With LDA, we obtain for tetragonal ZrIr4Sn6(001) surface [I-42m] (9.6 Å thick film) (remark: doubtful: it includes the strain energy of another functional's geometry) a surface energy per unit area of 1.35 J m-2.

With HSE, we obtain for tetragonal Zr2RuGe2(100) surface [P4/mbm] (16.1 Å thick film) (remark: doubtful: it includes the strain energy of another functional's geometry) a surface energy per unit area of 2.16 J m-2.

Calculations on the (110) surface of PtCuAl [F-43m] (4.1 Å film) with vdW-DF3-opt1 (remark: doubtful: it includes the strain energy of another functional's geometry) yield a surface energy per unit area of 1.41 J m-2.

Calculations on the (001) surface of Hf2Zn3 [Cmcm] (8.4 Å film) with r²SCAN+SOC (remark: doubtful: it includes the strain energy of another functional's geometry) yield a surface energy per unit area of 1.86 J m-2.

With GGA-PBEsol, we obtain for monoclinic Sc5Fe(110) surface [C2/m] (12.2 Å thick film) a surface energy per unit area of 1.57 J m-2.

Calculations on the (010) surface of Sc2V2O7 [C2/m] (8.9 Å film) with GGA-PBEsol yield a surface energy per unit area of 1.29 J m-2.

Calculations on rhombohedral Ti4C(10-11) surface [R-3m] (10.3 Å thick film) with r²SCAN+D3(BJ)-ATM (remark: doubtful: it includes the strain energy of another functional's geometry) yield a surface energy per unit area of 2.46 J m-2.

With r²SCAN, we obtain for monoclinic MgCd3HgTe5(010) surface [Cm] (6.9 Å thick film) a surface energy per unit area of 0.29 J m-2.

With r²SCAN, we obtain for tetragonal ScTiCu4Al2(110) surface [I41/amd] (4.3 Å thick film) a surface energy per unit area of 1.79 J m-2.

With r²SCAN+SOC, we obtain for orthorhombic Ti2NbIn(001) surface [Cmcm] (4.7 Å thick film) (remark: doubtful: it includes the strain energy of another functional's geometry) a surface energy per unit area of 1.75 J m-2.

With r²SCAN, we obtain for the (110) surface of Ta2WAl [P4/mmm] (9.4 Å film) a surface energy per unit area of 2.35 J m-2.

Calculations on trigonal HfWN(11-20) surface [P3m1] (4.7 Å thick film) with HSE12s+SOC (remark: doubtful: it includes the strain energy of another functional's geometry) yield a surface energy per unit area of 2.36 J m-2.

Calculations on cubic Ca6Mg2O(111) surface [Fm-3m] (5.8 Å thick film) with r²SCAN yield a surface energy per unit area of 0.64 J m-2.

Calculations on tetragonal Zr2FeSi2(100) surface [P4/mbm] (12.3 Å thick film) with GGA-PBEsol yield a surface energy per unit area of 2.34 J m-2.

With HSEsol, we obtain for tetragonal NbPd2(110) surface [I4/mmm] (4.7 Å thick film) (remark: doubtful: it includes the strain energy of another functional's geometry) a surface energy per unit area of 2.03 J m-2.

With GGA-PBEsol, we obtain for the (11-20) surface of Cr4AlGeC2 [P-6m2] (5.7 Å film) a surface energy per unit area of 2.66 J m-2.